Simulation summary

Crystal & Symmetry & Case & Theory & Result \\
\hline
Al2 La1 O6 Ti1 & P-3m1 & - & SCAN & mean density of states in a window of roughly ±0.2 eV centred on E_F 0.340 states/eV per atom; spin polarisation in the vicinity of the Fermi level 100 %; maximum spin magnetic moment on a single atom 0.909 μ_B \\
Cd2 In1 N1 & Cmcm & - & revPBE & mean density of states in a window of roughly ±0.2 eV centred on E_F 0.258 states/eV per atom \\
YCI & - & sheet, +4.5% uniaxial strain in its plane, at right angles to a shortest lattice vector & revPBE & mean density of states in a window of roughly ±0.2 eV centred on E_F 0.317 states/eV per atom \\
Hf2 Se4 Te2 Zr1 & C2/m & - & PBEsol & mean density of states in a window of roughly ±0.2 eV centred on E_F 0.192 states/eV per atom \\